{"compound": "Si(100)-(2×1), with one Br on each dimer atom", "system": "one impact of a neutral 25 eV Br atom, incident along the normal, on a line that passes 0.93 Å from Br 2.1 Å above the top and 0.70 Å from Si at the top, slab at 0 K, depths below the host's highest atom, negative above it", "method": "r2SCAN molecular dynamics", "remark": "one trajectory, not a mean", "distance from the projectile to the nearest atom at 1.2 fs [angstrom]": 4.02, "distance from the projectile to the nearest atom at 9.2 fs [angstrom]": 3.41, "distance from the projectile to the nearest atom at 17.3 fs [angstrom]": 2.81, "distance from the projectile to the nearest atom at 25.4 fs [angstrom]": 2.23, "distance from the projectile to the nearest atom at 34.1 fs [angstrom]": 1.76, "distance from the projectile to the nearest atom at 37 fs [angstrom]": 1.70}